DFT results

Compound & Symmetry & Case & Theory & Result \\
\hline
MgLa$_{2}$ZrO$_{6}$ & R$\bar{3}$ & (0001) plane strained biaxially by +1.5%, remaining dimensions unchanged & r²SCAN+rVV10 & hole mass (harmonic mean over directions) 1.139 m_e; energy relative to the unstrained cell 6.887 meV/atom; mean in-plane stress, positive in tension 5.856 GPa \\
InPbIO$_{6}$ & P312 & - & TASK & hole mass (harmonic mean over directions) 0.732 m_e \\